Calculated properties

free-standing (111) slab of polar orthorhombic (Pca21) ZrO₂ with 5 cation layers, polar axis c, with 1 × (O replaced by 2 Cl) on each face per 46 Å² cell by PBEsol on r2SCAN+rVV10 geometries (remark: not checked against measurements) → ΔE_bulk of the parent phase relative to the m-phase (P21/c) 52.3 meV per cation
non-crystalline In–Ga–Zn oxide with [In]:[Ga]:[Zn] = 1:3:2, Ga atom (bonded to 4 O; 3.78 Å from the defect) at an O vacancy (charge +2; the missing O was bonded to 1 In and 2 Ga; nearest metals Ga at 2.2 Å, In at 2.6 Å, Ga at 3.0 Å, Zn at 3.4 Å and In at 3.5 Å) by LAK on r2SCAN geometries (remark: such values missed their lab check; a learned potential made the glass; includes a lasting rearrangement of the glass) → C_Q (e²qQ/h) of ⁷¹Ga -7.2 MHz
carbon-depositing step CH₂CC(C)CHCHC* → CH₂CCCHCHC* + C* on mixed nickel/silicon-terminated NiSi(111) by harmonic transition-state theory on RPBE//rev-vdW-DF2 → base-10 logarithm of the forward reaction rate constant in s⁻¹ at 200 °C -3.2, base-10 logarithm of the forward reaction rate constant in s⁻¹ at 300 °C -0.5, base-10 logarithm of the forward reaction rate constant in s⁻¹ at 400 °C 1.5
reaction Al(C₂H₅)₂* + CuCl* → Al(C₂H₅)₂Cl* + Cu* on the Al-terminated θ-CuAl₂(001) surface by optB88-vdW//rev-vdW-DF2 (remark: this method puts whole depositions too far uphill; the surface itself rearranges) → reaction energy at infinite separation of the adsorbed species -0.43 eV
surface step Rh(CH₃)F₅* + H* → RhF₅* + CH₄* on the Al/Rh-terminated (110) face of RhAl by rev-vdW-DF2 (remark: this method puts whole depositions too far uphill) → reaction energy at infinite separation of the adsorbed species -1.40 eV
adsorbed CH₂CH(O)CHCH on Mo(110) by rev-vdW-DF2 → minimum adsorbate–surface C–Mo distance 2.21 Å, minimum adsorbate–surface O–Mo distance 2.09 Å, maximum C–C bond distance in the adsorbate 1.58 Å, r(C–O) within the adsorbate 1.44 Å
the reaction CH2* + O* → CH* + OH* on W(110) by rev-vdW-DF2 (remark: this method missed its lab check) → E_TS − E_IS, with the reactants adsorbed separately as the initial state 1.19 eV
amorphous InGaZnO4, Zn atom (bonded to 4 O; 1.80 Å from the defect) at an O vacancy (charge +2; the missing O was bonded to 2 Ga and 1 Zn; nearest metals Zn at 1.8 Å, Ga at 2.2 Å, Ga at 2.3 Å, Zn at 2.9 Å and Zn at 3.4 Å) by r2SCAN (remark: not checked against measurements; a learned potential made the glass; without the cell's charged background, about 0.2 eV higher per unit of positive charge; with the core hole its sign may differ) → Zn 1s XPS binding energy shift (initial-state approximation) referenced to the mean of all Zn sites in the defect-free film -0.26 eV, ΔE_B(Zn 1s, initial state) with respect to the same site in the defect-free cell -0.01 eV
clean gold (111) surface, ordered monolayer of the thiol C11H24S (R-SH → RS* + ½ H2, R = undecyl), 5.49 molecules per nm², 2 per cell by r2SCAN+rVV10 on rev-vdW-DF2 geometries (remark: not checked against measurements; without the herringbone reconstruction) → surface work function prior to functionalisation 5.28 eV
the reactant complex of the gas-phase reaction Al(CH3CH(CH3)O)(CH3)2 + SiH3OH → Al(OSiH3)(CH3)2 + CH3CH(CH3)OH, singlet; second reactant: a molecular model of a lone silanol, in its smallest model; surface modeled: silica by ωB97X-D3(BJ) → molar entropy at 298 K and 1 bar referenced to the isolated reactants -179.2 J/(mol K), Hirshfeld group charge Q of the atoms originating from the first reactant -0.22 e
gas-phase reaction Al(CH3CH(CH2)CH3)2Cp → Al(CH3CH(CH2)CH3)(CH3CHCH2)Cp + CH3 by a collision-limit estimate on r2SCAN-D4//PBE0-D3(BJ) with Lindemann falloff (remark: not checked against measurements) → log10 of the upper limit to the rate constant in s⁻¹ at 300 °C in 100 Pa of N₂ -7.6
carbon (C) (space group Fd3̄m), C self-interstitial (Cᵢ), charge +1, spin 1/2, about D2 symmetry, nucleus: C with 4 C at 1.49 to 1.55 Å, 2.23 Å from the atom with the most spin, mean of 4 alike by r2SCAN on HSE06 geometries (remark: in a test radical the isotropic part was over 25% off the all-electron value) → A_iso(¹³C) 29.1 MHz, b(¹³C) (where A∥ = a + 2b) 4.16 MHz
the a fault with a vector of about [0.44 -0.38 0.5], which began as the Ni-rich antiphase boundary on (2 1 0) with displacement vector 1/2[1 -1 1] in CsCl-type NiAl by r2SCAN (remark: it slid to another displacement vector as it relaxed) → excess volume per area (against the perfect crystal with as many atoms) -0.08 Å, closest Al-Al approach 2.68 Å, smallest distance between an aluminum atom and any nickel atom 2.38 Å, closest Ni-Ni approach 2.48 Å
CHCHCHCC adsorbed on Si-terminated CoSi2(111) precovered with 16.1 Si per nm², 1.12 nm² cell by RPBE//rev-vdW-DF2 (remark: the same calculation in rev-vdW-DF2 missed its lab check on clean surfaces) → formation energy relative to CH₄(g) and H₂(g) 8.91 eV, shift in adsorption energy vs. the clean surface (positive if weaker) 0.73 eV
free pair of neutral tellurium and gold atoms, lowest electronic state found, relative to the separate atoms by scalar-relativistic ωB97M-V (remark: not checked against measurements) → interaction energy at a separation of 0.9 Å 536.4 eV, interaction energy at a separation of 1 Å 341.1 eV, interaction energy at a separation of 1.1 Å 218.0 eV, interaction energy at a separation of 1.2 Å 139.9 eV, interaction energy at a separation of 1.3 Å 89.68 eV, interaction energy at a separation of 1.4 Å 56.98 eV
clean Si(100)-p(2×2) asymmetric-dimer surface after addition of 13.5 F/nm², one impact of a neutral 25 eV Ar atom, incident along the normal, aimed at a point 0.1 Å from the highest Si atom, on a line that passes 1.30 Å from F 0.8 Å above the top and 1.50 Å from F 0.6 Å above the top, slab at 0 K, depths below the host's highest atom, negative above it by r2SCAN molecular dynamics (remark: one trajectory, not a mean) → slab kinetic energy at 60 fs 10.98 eV, slab kinetic energy at 81.4 fs 7.62 eV, slab kinetic energy at 102.4 fs 8.13 eV, slab kinetic energy at 123.1 fs 8.69 eV, slab kinetic energy at 165.1 fs 7.69 eV, slab kinetic energy at 542.2 fs 4.30 eV
0.25 ML O(fcc)/Ir(111)-(2×2), O atom (bonded to C, and to Ir of the surface) of intact adsorbed HCOOH, coverage 0.98 per nm² by PBEsol ΔSCF on r2SCAN+rVV10 geometries (remark: not checked against measurements) → O 1s CLS vs. C-bonded O in gas-phase HCOOH (WF of the adsorbate-free surface added) -1.03 eV
bare Ru(0001), dichlorobis(cyclopentadienyl)hafnium adsorbed on a full inhibitor layer of bis(dimethylamino)dimethylsilane (bound by SiMe2(NMe2)2 → SiC6H17N2* + ½ H2; 1.9 per nm²), 1.57 nm² cell by rev-vdW-DF2//r2SCAN+rVV10 (remark: not checked against measurements) → adsorption energy of the intact molecule, negative when bound -0.57 eV
polar orthorhombic ZrO₂ (space group Pca2_1) with 3.12% of the cations replaced by Zn and 3.12% by Mo, stress-free, one quasi-random Zr30ZnMoO64 cell by PBEsol (remark: not checked against measurements) → one third of the trace of the optical dielectric tensor 5.66
zinc(II) oxide (ZnO) (space group P6₃mc), iodine on an oxygen site at an I1-type (0001) stacking fault, charge +1 by HSE06 on r2SCAN geometries (remark: not checked against measurements) → dopant segregation energy at the site closest to the fault plane, taken from the side of the polar fault with the lower dopant energy, negative values meaning segregation is favored -0.033 eV, minimum segregation energy over sites near the planar fault, for the side of the polar fault on which the defect has the lower energy, negative if bound to the fault -0.065 eV
O-deficient site (V_O) with added H close to the a-HfO₂/a-InGa₃Zn₂O₈ interface, 0.1 Å into the amorphous HfO2 from interface 2 by r2SCAN (remark: one site in one model; the passivant doesn't stay bonded at the defect; this method missed its lab check) → oxygen-hydrogen bond length, charge state +3 1.023 Å, harmonic O-H stretch wavenumber, charge state +3 2568 cm^-1, anharmonic O-H stretch LVM frequency, charge state +3 1940 cm^-1, harmonic ν(O-D) at q = +3 1870 cm^-1, O-D local vibrational mode (LVM) frequency with anharmonic correction, charge state +3 1541 cm^-1
C₂H₄* → 2 CH₂* on Pt(111) by harmonic transition-state theory on r2SCAN+rVV10//rev-vdW-DF2 (remark: the same calculation in rev-vdW-DF2 missed its lab check on barriers) → base-10 logarithm of the forward reaction rate constant in s⁻¹ at 200 °C -7.4, base-10 logarithm of the forward reaction rate constant in s⁻¹ at 300 °C -3.8, base-10 logarithm of the forward reaction rate constant in s⁻¹ at 400 °C -1.3, log10 of the site-normalized backward rate constant in s⁻¹ at unit coverages, 300 °C 0.1, log₁₀ of the surface reaction probability per collision from the gas phase at 300 °C -5.8
5-atom Ta cluster on hydroxylated α-Al₂O₃(0001), with 15.3 bridging OH per nm² by r2SCAN+rVV10 (remark: this method missed its lab check; reactions weren't searched for, so a lower one may exist) → energy difference E(surface bonds broken) − E(lowest intact form) -2.10 eV
non-crystalline SiOₓ of composition x = 1.5 (Si₄₄O₆₆ cell), reaction Si-O + H2O → Si-OH + H-O of one molecule with one Si-O bond, lowest found in a search over such bonds by r2SCAN on r2SCAN+rVV10 geometries (remark: barely checked against measurements; the glass is a bond-switching model; probably about 0.2 eV too low, to judge by coupled cluster on molecules) → relative TS energy ΔE_TS (w.r.t. the gas-phase reactant and guest-free glass) 0.62 eV